a-GaZnO (Ga:Zn = 5:1), Ga atom (neighbours O at 1.80, 1.84, 1.85 and 1.89 Å; nearest metal Ga at 3.01 Å), defect-free quenched configuration #2 by r2SCAN ΔSCF (remark: not checked against measurements; a learned potential made the glass) → ΔBE(Ga 2p) relative to the Ga mean in the defect-free film -0.03 eV
aqueous-phase Si–N bond breaking by HCl in silicon nitride modeled by the Si(NH2)3-NHSiH3 cluster, associative reaction path, 1 M etchant as a preformed complex, 3 added explicit waters by DLPNO-CCSD(T)/CBS//B3LYP-D4 plus ωB97M-V/SMD solvation (remark: this method missed its lab check; probably overstates the barrier, as another protonated group would leave first; ωB97M-V's Si-N barriers are far below those from measured etch rates) → activation free energy at 25 °C (largest rise from the reactants or any earlier minimum, on or off the pathway) 139.2 kJ mol⁻¹, log10 of the Eyring rate constant per bond (s⁻¹) at 25 °C and 1 M preassociated etchant -11.6
W (Im-3m), Pd on W's site at the coherent twin boundary on (112) by RPBE on r2SCAN geometries (remark: not checked against measurements) → segregation energy at the site closest to the fault plane (negative = bound) -0.423 eV, E_seg at the most stable site near the fault, negative for binding -0.678 eV
unsupported 8-cation-layer (101) slab cleaved from ferroelectric o-HfO2 (Pca21), P ∥ c, OH⁻(ads) on the P+ face and H⁺(ads) on the P− face, 2 of each per 36 Å² cell by PBEsol on r2SCAN+rVV10 geometries (remark: not checked against measurements; includes the effect of the field from its faces' net charge) → surface excess energy per unit area relative to the parent crystal and gaseous H2O at 0 K, averaged over both sides 1.014 J/m², total energy referenced to the bulk monoclinic (P21/c) crystal and isolated H2O molecules at T = 0 K 348.0 meV per cation, E(products) − E(reactants) per pair of charges put on the faces when the bare slab takes up H2O -2.171 eV
hexagonal Al0.67Sc0.33N (layered, basal planes fixed flat) with 6.25% Mg cation-site occupancy and a compensating N-site vacancy fraction of 2.08%, cell and ions relaxed to zero stress, single Al29Sc16Mg3N47 SQS cell by HSE06 on r2SCAN+rVV10 geometries (remark: not checked against measurements) → valence band edge relative to the wurtzite VBM, with levels aligned at the anions 1.10 eV, CBO with respect to the wurtzite phase (anion-aligned, positive if higher than in wurtzite) -0.17 eV
β-ZrF4(100), ligand transfer F* + Si(CH3)4 → CH3* + SiF(CH3)3, which hands CH3 to a top Zr atom (originally bonded to 6 F), 1.54 nm² cell by r2SCAN+rVV10 → carbon-zirconium distance in the transition-state geometry, for the bond that forms 2.32 Å, silicon-fluorine distance in the transition-state geometry, for the bond that forms 2.05 Å, interatomic Si-C distance in the activated complex (bond cleaved by the reaction) 2.54 Å, interatomic F-Zr distance in the activated complex (bond cleaved by the reaction) 2.00 Å, lower bound on the imaginary frequency of the first-order saddle point 212 cm⁻¹
low-density amorphous InGaZnO4 (5.53 g/cm³), O atom (bonded to 1 In, 1 Ga and 1 Zn; to 1 In, 1 Ga and 2 Zn without the defect; 3.48 Å from the defect) at interstitial H (charge +1; as a hydroxyl; nearest metals Ga at 2.5 Å, In at 2.7 Å, In at 2.7 Å, In at 2.8 Å and Zn at 3.1 Å) by LAK on r2SCAN geometries (remark: such values missed their lab check; a learned potential made the glass; the sign means little, as η is near 1) → oxygen-17 quadrupolar coupling C_Q 3.38 MHz
amorphous multicomponent oxide with In, Ga and Zn cations in a mole ratio of 1:3:2, Zn atom (bonded to 4 O at 1.92 to 2.01 Å), defect-free quenched configuration #4 by LAK on r2SCAN geometries (remark: such values missed their lab check; a learned potential made the glass) → QCC C_Q for Zn-67 15.1 MHz
conversion of adsorbed Al(CH3)2Cl2 and adsorbed CoCl into adsorbed Al(CH3)Cl2 and adsorbed Co(CH3)Cl on Al/Co-terminated CoAl(110) by harmonic transition-state theory on optB88-vdW//rev-vdW-DF2 (remark: the same calculation in rev-vdW-DF2 missed its lab check on barriers; a bond is so stretched that an adsorbate may be little more than its pieces; a pose with a barely broken bond is lower; the program warned about an electronic state; further bonds break past the saddle) → log10 of the forward rate constant in site⁻¹ s⁻¹ at 200 °C and unit coverages 3.8, log10 of the forward rate constant in site⁻¹ s⁻¹ at 300 °C and unit coverages 5.3, log10 of the forward rate constant in site⁻¹ s⁻¹ at 400 °C and unit coverages 6.3
CH3C(O)N_ads on nickel (111) by rev-vdW-DF2 → minimum bond length from adsorbed-species nitrogen to surface nickel 1.88 Å, minimum bond length from adsorbed-species oxygen to surface nickel 2.01 Å, d_max(C-H) within the adsorbate 1.10 Å, d(C–C) in the adsorbate 1.50 Å, intra-adsorbate C–N bond length 1.36 Å, intra-adsorbate C–O bond length 1.27 Å
Pd3B (Pnma) by optB88-vdW//rev-vdW-DF2 (remark: not checked against measurements; counts from a falsely ferromagnetic state of an element) → enthalpy of formation at 298 K (harmonic approximation) -0.240 eV/atom
the gas-phase dissociation SiF2(SMe)⁻ → SiF(SMe) + F⁻ by ωB97M-V//ωB97X-D3(BJ) (remark: not checked against measurements) → energy of dissociation at 0 K 3.47 eV
InP (F-43m) with C on 1.56% of the P sites (3.1×10²⁰ cm⁻³), periodic array of neutral dopants, at the undoped r2SCAN+rVV10 lattice, no spin-orbit coupling by r²SCAN (remark: not checked against measurements) → penetration of the Fermi level into the valence band 0.109 eV, CBM position above E_F 1.135 eV
regular O atom near the interface of HfO2/SiO2 on Si(001), 1.3 Å into the amorphous SiO2 from interface 4, the lower (001) face of Si against SiO2, total charge +1, reaction: H in a bond of the channel → H on the interface's O by r2SCAN + harmonic transition-state theory (remark: one path at one site in one model; only H's modes are counted; no tunnelling; not checked against measurements) → hydrogen-to-deuterium isotope effect on the forward reaction rate at 125 °C 1.8, hydrogen-to-deuterium isotope effect on the forward reaction rate at 400 °C 1.6, kinetic isotope effect on the reverse rate constant, k_H/k_D, at 125 °C 4.4, kinetic isotope effect on the reverse rate constant, k_H/k_D, at 400 °C 2.5
amorphous multicomponent oxide with In, Ga and Zn cations in a mole ratio of 1:1:2, O atom (bonded to 2 In and 2 Zn; 2.92 Å from the defect) at interstitial H (charge -1; as a hydroxyl; nearest metals Zn at 2.5 Å, Zn at 2.5 Å, Zn at 2.6 Å, Ga at 2.7 Å and In at 2.8 Å) by r²SCAN (remark: such values missed their lab check; a learned potential made the glass; metals trap two of the electrons, and in HSE06 such forms are almost never as stable as charge +1; includes a lasting rearrangement of the glass) → oxygen-17 quadrupolar coupling C_Q 4.01 MHz, electric field gradient asymmetry parameter 0.48
vapor-phase elimination of atomic Cl from AlHCl2 to give AlHCl by B2GP-PLYP-D3(BJ)//ωB97X-D3(BJ) (remark: not checked against measurements) → bond cleavage energy at 0 K 4.99 eV